Simulation summary

formula  case  theory  remark  q_TS(O) of the reacting atom (Bader) [e]  q_TS(Si) of the reacting atom (Bader) [e]  q_TS(F) of the reacting atom (Bader) [e]  q_TS(N) of the reacting atom (Bader) [e]
amorphous SiO2 with a surface OH concentration of 4.1 × 10¹⁴ cm⁻²  etch step (*O)SiF3 + HF(g) + NH3(g) → *OH + NH3(g) + SiF4(g) (HF breaking the last Si-O back bond, with NH3 as the proton's relay; once the site has reacted with 1 HF), 1.45 nm² cell, Si site starting with 1.56, 1.57 and 1.57 Å bonds to F and one 1.59 Å bond to O  r²SCAN+rVV10  one patch of a glass that a learned potential made; one site of one small amorphous model; the saddle covers only a later part of the step; the surface is metastable, as it has a lower form  -1.52  3.40  -0.86  -1.12